Calculated properties

CaCdCu₄O₆ (space group Pmm2, #25), +3% equibiaxial strain in (100) by PET-OMAD-S (machine-learned potential) => volume 12.4 Å³ per atom